DFT-r2SCAN run on Sc2Hf5Nb3C10 in R-3m, rhombohedral finished: formation energy with respect to competing phases = 3 meV per atom
r2SCANh run on Ca8AuTa15O48 in P1 finished: computed energy gap including spin-orbit interaction = 2.98 eV, density = 7.22 g/cm^3, formation energy with respect to competing phases = 101 meV per atom